{"formula": "NiSi2", "sg": "Fm-3m", "case": "neutral Si vacancy, 24-atom cell", "xc": "RPBE", "DOS near EF (about ±0.4 eV) [states/eV per atom]": 0.292}
{"formula": "WTiMo2Te8", "sg": "Pmm2", "case": "neutral Ti-on-Mo antisite (site 1 of 2), 24-atom cell", "xc": "rev-vdW-DF2", "DOS near EF (about ±0.4 eV) [states/eV per atom]": 0.656}
{"formula": "trigonal AlCrTaC", "sg": "P-3m1", "case": "Ti at the Ta position, dopant: Ti, 12.5%", "xc": "r2SCAN", "remark": "doubtful: the average over energy may be far from the value at the Fermi level itself, and can even change the other way", "DOS near EF (about ±0.4 eV) [states/eV per atom]": 0.477}
{"formula": "hexagonal Al2Ru3W3Si", "sg": "P-6", "xc": "r2SCAN", "DOS near EF (about ±0.4 eV) [states/eV per atom]": 0.703}
{"formula": "rhombohedral Zr2Al4C5", "sg": "R-3m", "xc": "WC", "DOS near EF (about ±0.4 eV) [states/eV per atom]": 0.172}
{"formula": "C54 titanium disilicide", "xc": "r2SCAN", "DOS near EF (about ±0.4 eV) [states/eV per atom]": 0.329}
{"formula": "HfZrTi2VN5", "sg": "Imm2", "xc": "vdW-DF-cx", "DOS near EF (about ±0.4 eV) [states/eV per atom]": 0.511, "DOS spin polarization near EF [%]": 8.90, "largest local spin magnetic moment μ_spin [μ_B]": 0.524}
{"formula": "hexagonal Al5Mo", "sg": "P6322", "xc": "r2SCAN+rVV10", "DOS near EF (about ±0.4 eV) [states/eV per atom]": 0.180}
{"formula": "monoclinic Ni5Pt3Si8", "sg": "Pm", "case": "neutral interstitial Si, 32-atom simulation cell", "xc": "PBEsol", "DOS near EF (about ±0.4 eV) [states/eV per atom]": 0.301}
{"formula": "rock salt yttrium monoselenide", "sg": "Fm-3m", "case": "P at the Se position, 1 of 16 replaced", "xc": "PBE", "DOS near EF (about ±0.4 eV) [states/eV per atom]": 0.507}
{"formula": "tetragonal FeNi3", "sg": "I4/mmm", "case": "Cu at the Fe position, dopant: Cu, 20%", "xc": "r2SCAN", "DOS near EF (about ±0.4 eV) [states/eV per atom]": 0.823, "DOS spin polarization near EF [%]": -65.12, "total magnetic moment per cell [μ_B]": 21.98, "largest local spin magnetic moment μ_spin [μ_B]": 3.083}
{"formula": "monoclinic Zn4Cd2PtPdSc4", "sg": "Cm", "xc": "PBEsol", "remark": "doubtful: the average over energy may be far from the value at the Fermi level itself, and can even change the other way", "DOS near EF (about ±0.4 eV) [states/eV per atom]": 0.775}
{"formula": "Cu2Al3", "sg": "Immm", "xc": "PBEsol", "DOS near EF (about ±0.4 eV) [states/eV per atom]": 0.353}
{"formula": "orthorhombic Al4Cu2CoIr", "sg": "Cmm2", "case": "neutral Ir vacancy, 32-atom simulation cell", "xc": "PW91", "remark": "doubtful: the average over energy may be far from the value at the Fermi level itself, and can even change the other way", "DOS near EF (about ±0.4 eV) [states/eV per atom]": 0.201}
{"formula": "rhombohedral tetratantalum hafnium pentacarbide", "sg": "R-3m", "case": "N at the C position (site 1 of 3), 1 of 20 replaced", "xc": "PBEsol", "DOS near EF (about ±0.4 eV) [states/eV per atom]": 0.283}
{"formula": "hexagonal Co12MgLiP8", "sg": "P-6m2", "xc": "PBEsol", "DOS near EF (about ±0.4 eV) [states/eV per atom]": 0.603}
{"formula": "TaWS4", "sg": "Cm", "xc": "vdW-DF-cx", "DOS near EF (about ±0.4 eV) [states/eV per atom]": 0.324}
{"formula": "hexagonal Co6LiP4", "sg": "P-6m2", "xc": "PBEsol", "DOS near EF (about ±0.4 eV) [states/eV per atom]": 0.569}
{"formula": "CsCl-type NiAl", "xc": "LDA", "DOS near EF (about ±0.4 eV) [states/eV per atom]": 0.439}
{"formula": "orthorhombic Mo2WNbTa2", "sg": "Cmm2", "case": "Sn at the Nb position, 1 of 4 replaced", "xc": "r2SCAN+D3(BJ)-ATM", "DOS near EF (about ±0.4 eV) [states/eV per atom]": 0.650}
{"formula": "rhombohedral VScC2", "sg": "R-3m", "case": "Ti at the Sc position, dopant: Ti, 14.3%", "xc": "PBE", "DOS near EF (about ±0.4 eV) [states/eV per atom]": 0.277}
{"formula": "monoclinic Ge4Si3C3", "sg": "Cm", "xc": "PBEsol", "DOS near EF (about ±0.4 eV) [states/eV per atom]": 0.191}
{"formula": "monoclinic Al5Pt2Ni2Ir", "sg": "Cm", "xc": "PBEsol", "DOS near EF (about ±0.4 eV) [states/eV per atom]": 0.361}
{"formula": "NbMoAl10", "sg": "R-3", "xc": "r2SCAN+rVV10", "DOS near EF (about ±0.4 eV) [states/eV per atom]": 0.208}